First-principles data

* amorphous In-Ga-Zn-O (In:Ga:Zn = 2:3:1), O atom (bonded to 2 In and 1 Zn at 1.89 to 2.20 Å), non-defective cell, melt-quench realization 3: LAK on r²SCAN geometries (remark: such values missed their lab check; a learned potential made the glass) ¹⁷O QCC (C_Q) 6.40 MHz
* the reaction ZrCp2Cl2(g) + Si3H8(g) → ZrSi2(s) + 2 CpH(g) + SiCl2(g) + 3 H2(g): r²SCAN+rVV10//rev-vdW-DF2 (remark: this method missed its lab check, putting depositions too far uphill) E_elec(products) − E_elec(reactants) 3.38 eV, ΔG_rxn (200 °C, each gas at 1 bar) 0.89 eV, ΔG_rxn (300 °C, each gas at 1 bar) 0.40 eV, ΔG_rxn (400 °C, each gas at 1 bar) -0.08 eV
* gas-phase reaction HfCp2Cl2 + SiH(OSiH3)3 → HfHCp2Cl + SiCl(OSiH3)3, second reactant: a molecular model of a hydride; surface modeled: silica: ωB97M-V//ωB97X-D3(BJ) (remark: not checked against measurements) Gibbs free energy change for the reaction at 300 °C and 1 bar 54.7 kJ/mol, Gibbs free energy change for the reaction at 400 °C and 1 bar 53.7 kJ/mol
* (100) slab in vacuum with 8 cation layers cleaved from bulk rock-salt ZnO (space group Fm-3m), 2×2 slab, coverage of 2 HF per 36 Å² on each face: LDA on r²SCAN+rVV10 geometries (remark: not checked against measurements; sensitive to the arrangement of H) magnitude of the vacuum-level offset between the two faces 0.01 eV
* γ-InSe (R3m) with As on 3.12% of the Se sites (5.3×10²⁰ cm⁻³), bulk layered crystal, periodic array of neutral dopants, site beside 3 In (in its layer's lower half, along z), at the undoped r2SCAN+rVV10 lattice, site symmetry 3m, no spin-orbit coupling: LAK on r²SCAN+rVV10 geometries (remark: not checked against measurements; another form is close in energy, and other methods may prefer it) change in energy with doping of the lowest level arising from valence band edge splitting -0.515 eV, spectral weight of the lowest sublevel of the split valence band edge 10 %, shift caused by doping in the second lowest of the levels split from the top of the valence band 0.147 eV, second-lowest-sublevel spectral weight of the split valence band edge Ev 88 %
* W-for-Ni substitution at the NiAl(110)‖bcc-Ta(110) coincidence interface, 1 solute per 0.70 nm², 2:3 surface unit cell match, twist angle 0°, Ta strain 0.1% and 0.1%: RPBE (remark: not checked against measurements; an idealized interface, with no sites tried inside the Ta) ΔE_seg for the lowest-energy segregation site, bulk NiAl substitutional reference (negative = attractive) -0.75 eV
* gas-phase ligand-exchange reaction InHCl₂ + AlH₃ → InH₂Cl + AlH₂Cl: r²SCAN-D4//ωB97X-D3(BJ) (remark: not checked against measurements) enthalpy of reaction at 298 K -58.4 kJ/mol
* Si(100)-(2×1) with 0.5 ML OH and 0.5 ML H (one of each on every dimer, OH all on one side of the row), band of the bend of OH bonded to Si (one mode per cell) at the reacting site after the step O-H* + MoO2Cl2 → O-MoO2Cl* + HCl, slab model with a cell area of 1.2 nm²: GGA-PBEsol (remark: not checked against measurements; the product may have lower forms; rough, from few k-points) in-plane infrared intensity Ix + Iy per cell 710 km/mol